Calculated properties

gas-phase reaction Ni(iPrCp)2 → Ni(iPrCp) + iPrCp | a collision-limit estimate on ωB97M-V//PBE0-D3(BJ) (remark: not checked against measurements) | log10 of an upper bound on the high-pressure rate constant in s⁻¹ (200 °C): -16.7 | log10 of an upper bound on the high-pressure rate constant in s⁻¹ (300 °C): -10.1 | log10 of an upper bound on the high-pressure rate constant in s⁻¹ (400 °C): -5.5
the gas-phase dissociative electron attachment e⁻ + MoO2Cl2 → MoO2Cl⁻ + Cl | PBE0-D3(BJ)//ωB97X-D3(BJ) (remark: not checked against measurements; a ground state's spin is unsure) | thermochemical threshold energy at 0 K: 1.74 eV
amorphous Ga-Zn oxide (Ga:Zn = 5:1), Ga atom (neighbours O at 1.82, 1.87, 1.92 and 1.98 Å; nearest metal Ga at 2.84 Å; 1.67 Å from the defect) at an O vacancy (charge +1; the missing O was bonded to 3 Ga; nearest metals Ga at 1.7 Å, Ga at 1.7 Å, Ga at 1.9 Å, Ga at 3.2 Å and Zn at 3.3 Å) | LAK on r2SCAN geometries (remark: a learned potential made the glass; this form is never the stable one in HSE06) | net s spin on the atom (in its PAW sphere): 0.029 electrons | net p spin on the atom (in its PAW sphere): 0.029 electrons | net d spin on the atom (in its PAW sphere): 0.012 electrons
cuprite (dicopper oxide), Fᵢ, in the growth that favours it most, with chemical potentials relative to the elements of -2.8 eV for F | r2SCAN with HSE06 band edges (remark: a lower state may be missing; not checked against measurements) | formation energy with Fermi level at valence band top (charge -1): 1.88 eV | formation energy with Fermi level in mid gap: 0.86 eV
bare Ru(0001) slab, reaction SiMe3(NHSiMe3) → Si2C5H16N* + CH3* (SiMe3(NHSiMe3) = hexamethyldisilazane), 1.01 nm² cell | RPBE//r2SCAN+rVV10 (remark: r2SCAN+rVV10 missed its lab check on barriers) | activation barrier (from the adsorbed state): 1.37 eV | transition-state energy (relative to the separated reactants): 2.19 eV
the reaction Al(CH3CH(CH3)O)(C2H5)* → Al(C2H5)* + CH3CH(CH3)O* on Al-terminated γ-TiAl(110) | rev-vdW-DF2 | Al-O distance in the transition state (breaking bond): 2.92 Å | magnitude of the transition state's imaginary frequency (rigid slab): 57 cm-1 | zero-point correction to the forward barrier: -0.02 eV
parallel bilayer of MoSe2 on WSe2 in AbA AbA stacking, sites lettered from the bottom, anions in capitals, strained to a common lattice | LDA (remark: not checked against measurements) | energy relative to AbA BcB stacking: 72.48 meV per unit cell | interlayer spacing between the facing atomic planes: 3.808 Å | electrostatic potential step (vacuum above minus below): -17.7 mV
SiCl₃F* → SiCl₂F* + Cl* on Ni/Si-terminated NiSi(111) | rev-vdW-DF2 | Si-Cl distance in the transition state (breaking bond): 2.13 Å | magnitude of the transition state's imaginary frequency (rigid slab): 104 cm-1 | net Bader charge on the adsorbate in the transition state: -0.22 e | zero-point correction to the forward barrier: -0.03 eV
amorphous multicomponent oxide with In, Ga and Zn cations in a mole ratio of 2:1:1, O atom (bonded to 1 In, 1 Ga and 1 Zn; 3.04 Å from the defect) at an O vacancy holding one H (charge +1; as H on metal; the missing O was bonded to 1 Ga and 2 Zn; nearest metals Ga at 1.9 Å, Zn at 2.0 Å, Zn at 2.8 Å, Zn at 3.0 Å and Zn at 3.3 Å) | LAK on r2SCAN geometries (remark: such values missed their lab check; a learned potential made the glass; the sign means little, as η is near 1) | quadrupole coupling C_Q of ¹⁷O: 3.39 MHz
bare Pt(111) slab, HfCl4 adsorbed on a full inhibitor layer of trimethoxy(propyl)silane (bound by Si(nPr)(OMe)3 → SiC6H15O3* + ½ H2; 1.8 per nm²), 1.67 nm² cell | transition-state theory on rev-vdW-DF2//r2SCAN+rVV10 (remark: not checked against measurements; with estimated vibrations) | Arrhenius activation energy of molecular desorption (250 °C): 1.02 eV | log10 of the rate constant of molecular desorption in s⁻¹ (150 °C): 4.0 | log10 of the rate constant of molecular desorption in s⁻¹ (250 °C): 6.3 | log10 of the rate constant of molecular desorption in s⁻¹ (350 °C): 7.9
cyclo[CH(CH3)CH2CH2CH2CH2] adsorbed on Hf/N-terminated HfN(100) | rev-vdW-DF2 (remark: this method missed its lab check on binding energies; the program warned about an electronic state) | harmonic free energy of adsorption at 10 Pa (200 °C): 0.63 eV | harmonic free energy of adsorption at 10 Pa (300 °C): 0.87 eV | harmonic free energy of adsorption at 10 Pa (400 °C): 1.11 eV
α-cristobalite SiO₂(101) surface with 4.9 single silanol groups per nm², band of the Mo-O stretch of O bonded to Mo and Si (mixed with the Si-O stretch of O bonded to Mo and Si; one mode per cell) at the reacting site after the step O-MoCl4* + H2O → O-MoCl3(OH)* + HCl (earlier: MoCl5 binds at O-H and loses Cl as HCl), 1.6 nm² cell | PBEsol (remark: such values missed their lab check in r2SCAN+rVV10; the product may have lower forms) | harmonic wavenumber: 956 cm-1